DFT results

4H-silicon carbide, Ag at an interstitial site, 4H polytype, charge +1, atom: Ag with 6 C at 2.11 to 2.52 Å and 6 Si at 2.26 to 2.45 Å, part of the defect
functional: PBEsol ΔSCF on r2SCAN geometries
remark: such values missed their lab check, which had only other elements
core-level Ag 3d binding-energy shift (relative to Ag on Si's site at charge -3): 3.94 eV